compound; case; theory; remark; result
formation of Nb(SiF₃)F₄ from NbF₅ and SiF₂ via gas-phase insertion; -; collision theory for hard spheres 5 Å across; "not checked against measurements; no saddle was found, and the real rate may be far lower; may be far slower at low pressure"; "log10 of an upper limit on the rate constant (cm³ molecule⁻¹ s⁻¹) at 100 °C in the high-pressure limit -9.5; log10 of an upper limit on the rate constant (cm³ molecule⁻¹ s⁻¹) at 200 °C in the high-pressure limit -9.4; log10 of an upper limit on the rate constant (cm³ molecule⁻¹ s⁻¹) at 300 °C in the high-pressure limit -9.4; log10 of an upper limit on the rate constant (cm³ molecule⁻¹ s⁻¹) at 400 °C in the high-pressure limit -9.4"
silylation channel of the gas-phase ScCl₃ + SiH₂Cl₂ reaction leading to Sc(SiHCl₂)Cl₂ + HCl; -; collision-limit rate theory on ωB97M-V//ωB97X-D3(BJ); "not checked against measurements; no saddle was found, and the real rate may be far lower; a second search found a slower path, over a saddle"; "log10 of an upper limit on the rate constant (cm³ molecule⁻¹ s⁻¹) at 100 °C in the high-pressure limit -30.9; log10 of an upper limit on the rate constant (cm³ molecule⁻¹ s⁻¹) at 200 °C in the high-pressure limit -26.4; log10 of an upper limit on the rate constant (cm³ molecule⁻¹ s⁻¹) at 300 °C in the high-pressure limit -23.5; log10 of an upper limit on the rate constant (cm³ molecule⁻¹ s⁻¹) at 400 °C in the high-pressure limit -21.4"
homogeneous gas reaction in which In(CH₃)₃ and BH₃ swap ligands to yield InH(CH₃)₂ and BH₂CH₃; -; collision theory for hard spheres 5 Å across; "not checked against measurements; no saddle was found, and the real rate may be far lower"; "log10 of an upper limit on the rate constant (cm³ molecule⁻¹ s⁻¹) at 100 °C in the high-pressure limit -9.2; log10 of an upper limit on the rate constant (cm³ molecule⁻¹ s⁻¹) at 200 °C in the high-pressure limit -9.2; log10 of an upper limit on the rate constant (cm³ molecule⁻¹ s⁻¹) at 300 °C in the high-pressure limit -9.1; log10 of an upper limit on the rate constant (cm³ molecule⁻¹ s⁻¹) at 400 °C in the high-pressure limit -9.1"
homogeneous gas reaction in which TaCl₅ and AlI₃ swap ligands to yield TaCl₄I and AlClI₂; -; collision-limit rate theory on PBE0-D3(BJ)//ωB97X-D3(BJ); "not checked against measurements; no saddle was found, and the real rate may be far lower"; "log10 of an upper limit on the rate constant (cm³ molecule⁻¹ s⁻¹) at 100 °C in the high-pressure limit -10.0; log10 of an upper limit on the rate constant (cm³ molecule⁻¹ s⁻¹) at 200 °C in the high-pressure limit -9.9; log10 of an upper limit on the rate constant (cm³ molecule⁻¹ s⁻¹) at 300 °C in the high-pressure limit -9.8; log10 of an upper limit on the rate constant (cm³ molecule⁻¹ s⁻¹) at 400 °C in the high-pressure limit -9.8"
homogeneous gas reaction in which MoO₂Br₂ and AlH(CH₃)₂ swap ligands to yield MoH(O)₂Br and Al(CH₃)₂Br; -; collision theory for hard spheres 5 Å across; "not checked against measurements; no saddle was found, and the real rate may be far lower"; "log10 of an upper limit on the rate constant (cm³ molecule⁻¹ s⁻¹) at 100 °C in the high-pressure limit -9.5; log10 of an upper limit on the rate constant (cm³ molecule⁻¹ s⁻¹) at 200 °C in the high-pressure limit -9.4; log10 of an upper limit on the rate constant (cm³ molecule⁻¹ s⁻¹) at 300 °C in the high-pressure limit -9.4; log10 of an upper limit on the rate constant (cm³ molecule⁻¹ s⁻¹) at 400 °C in the high-pressure limit -9.4"
CoCl₂ + N₂H₄ → Co(NH₂NH)Cl + HCl (gas-phase protonolysis); -; collision-limit rate theory on r2SCAN-D4//ωB97X-D3(BJ); "the same calculation in ωB97M-V missed its lab check on rates; no saddle was found, and the real rate may be far lower; the pair may be trapped as a complex"; "log10 of an upper limit on the rate constant (cm³ molecule⁻¹ s⁻¹) at 100 °C in the high-pressure limit -16.6; log10 of an upper limit on the rate constant (cm³ molecule⁻¹ s⁻¹) at 200 °C in the high-pressure limit -14.9; log10 of an upper limit on the rate constant (cm³ molecule⁻¹ s⁻¹) at 300 °C in the high-pressure limit -13.7; log10 of an upper limit on the rate constant (cm³ molecule⁻¹ s⁻¹) at 400 °C in the high-pressure limit -12.9"
gas-phase reaction CoCp(CO) + SiH(OSiH3)3 → CoH(Si(OSiH3)3)Cp(CO); "second reactant: a molecular model of a hydride; surface modeled: silica"; collision-limit rate theory on PBE0-D3(BJ)//ωB97X-D3(BJ); "not checked against measurements; no saddle was found, and the real rate may be far lower; needs a change of spin, so may be far slower; the bond is only partly broken in the product"; "upper limit of log10 of the reaction rate constant in cm³ per molecule per second (S = 0 pathway, 100 °C, P → ∞) -9.6; upper limit of log10 of the reaction rate constant in cm³ per molecule per second (S = 0 pathway, 200 °C, P → ∞) -9.6; upper limit of log10 of the reaction rate constant in cm³ per molecule per second (S = 0 pathway, 300 °C, P → ∞) -9.9; upper limit of log10 of the reaction rate constant in cm³ per molecule per second (S = 0 pathway, 400 °C, P → ∞) -10.7"
the gas-phase ligand exchange NiCl2 + AlH3 → NiHCl + AlH2Cl; -; collision-limit rate theory on CCSD(T)//ωB97X-D3(BJ); "not checked against measurements; no saddle was found, and the real rate may be far lower; a large T1 diagnostic; the pair may be trapped as a complex"; "log10 of an upper limit on the rate constant (cm³ molecule⁻¹ s⁻¹) at 100 °C in the high-pressure limit -9.3; log10 of an upper limit on the rate constant (cm³ molecule⁻¹ s⁻¹) at 200 °C in the high-pressure limit -9.3; log10 of an upper limit on the rate constant (cm³ molecule⁻¹ s⁻¹) at 300 °C in the high-pressure limit -9.3; log10 of an upper limit on the rate constant (cm³ molecule⁻¹ s⁻¹) at 400 °C in the high-pressure limit -9.2"